MACE-MPA-0 (machine-learned potential) run on Co4Ag4CuRu3 (Cm) (remark: doubtful: the cell and its end members may not have kept one structure) finished: CoAgCu–CoAgRu mixing energy (P2/m endmembers as reference) = 16.45 meV atom⁻¹